First-principles data

formula & symmetry & functional & hole mass (harmonic mean over directions) [m_e] \\
\hline
Ca$_{5}$Au$_{2}$O$_{8}$ & I4/mmm & r²SCAN+rVV10 & 1.573 \\